Calculated properties

Within hybrid DFT (HSE06), orthorhombic Co2GeS4 in Pmn2_1 is found to have a theoretical band-gap energy of 2.84 eV.
Within DFT (r2SCAN), Mn4AlSnGe in P3m1 is found to have a theoretical band-gap energy of 0.00 eV.
Within HSE06+D3, monoclinic FeCN3H6S2 in C2/c is found to have a theoretical band-gap energy of 2.85 eV.
Within r2SCAN+rVV10, trigonal In5Se in P321 (spin-paired calculation) is found to have a theoretical band-gap energy of 0.00 eV.
Within r2SCAN+U, monoclinic Nb2VO5 in P2_1/c is found to have a theoretical band-gap energy of 0.06 eV.
Within r2SCAN+rVV10, orthorhombic HfTi2O6 in Pbcn is found to have a theoretical band-gap energy of 3.61 eV.
Within DFT (r2SCAN), CaRuInGe2 in P4/nmm is found to have a theoretical band-gap energy of 0.00 eV.
Within DD-RSH-CAM, orthorhombic MgSiO3 in Fddd is found to have a theoretical band-gap energy of 9.74 eV. As measured, MgSiO3 (enstatite, Pbca) has a band gap of 8.8 eV (300 K, normal-incidence specular reflectance).
orthorhombic Al2W3N6 in Cmcm was studied in hybrid DFT (HSE06), where its theoretical band-gap energy equals 1.37 eV.
cubic V4SiS8 in F-43m was studied in DFT (r2SCAN), where its theoretical band-gap energy equals 0.24 eV.
BeAl2SiP4 in I-4 was studied in hybrid DFT (HSE06), where its theoretical band-gap energy equals 1.98 eV.
monoclinic BiCd2Cl7 in P2_1 was studied in hybrid DFT (HSE06), where its theoretical band-gap energy equals 4.26 eV.